Calculated properties

Al₂SbAs (P-4m2, no. 115), hole-type charge carriers / PBEsol on HSE06 bands + spin-orbit coupling / drift mobility at 300 K (a) 740 cm²/(V s) / drift mobility at 300 K (c) 410 cm²/(V s)
ferroelectric lithium tantalate (R3c, no. 161), hole-type charge carriers / PBEsol on HSE06 bands + spin-orbit coupling / drift mobility at 300 K 5.3 cm²/(V s) / weighted mobility at 300 K 51 cm²/(V s) / diffusion coefficient at 300 K 0.14 cm²/s / momentum relaxation time at 300 K 8.7 fs / acoustic branches share of resistance to nearest 5 percent 10 / conductivity mass at 300 K 2.9 m_e